| Formula | Space group | Case | Theory | Remark | Surface energy [J/m2] |
|---|---|---|---|---|---|
| ScPtNiGa | P-6m2 | (11-20) surface, 10.4 Å film | BEEF-vdW | doubtful: it includes the strain energy of another functional's geometry | 1.42 |